DFT results

compound  case  functional  remark  initial-state oxygen 1s core-electron binding energy minus its mean value in the film without defects [eV]  initial-state chemical shift of the O 1s XPS binding energy from the same atom's defect-free value [eV]
a-InGaZnO4 (low density, 4.75 g/cc)  O atom (bonded to 2 Ga and 1 Zn; 3.82 Å from the defect) at interstitial H (charge +1; as a hydroxyl; nearest metals Zn at 2.6 Å, In at 2.6 Å, In at 2.7 Å, Ga at 3.3 Å and Ga at 3.6 Å)  r2SCAN meta-GGA  not checked against measurements; a learned potential made the glass; includes a lasting rearrangement of the glass; without the cell's charged background, about 0.2 eV higher per unit of positive charge; with the core hole its sign may differ  0.35  0.03